First-principles data

PET-OMat-S (machine-learned potential) run on V₃B₄ in Immm, -1% [100] uniaxial strain (remark: without LO-TO splitting) finished: highest-frequency Γ mode without LO–TO splitting = 886 cm⁻¹